First-principles data

| Crystal | Space group | System | Method | Remark | Weak-field ordinary Hall coefficient at 295 K with the magnetic field along the a axis [×10⁻¹⁰ m³/C] | Ordinary Hall coefficient R0 in the low-field limit (T = 295 K, H ∥ c, negative for electrons) [×10⁻¹⁰ m³/C] | Ordinary ⟨RH⟩ (295 K, B → 0, orientation average) [×10⁻¹⁰ m³/C] |
|---|---|---|---|---|---|---|---|
| niobium selenide (Nb₅Se₄) | I4/m | after r2SCAN structural relaxation | LAK + Boltzmann transport with a constant mean free path | the same calculation in r2SCAN missed its lab check | -1.74 | -7.27 | -3.58 |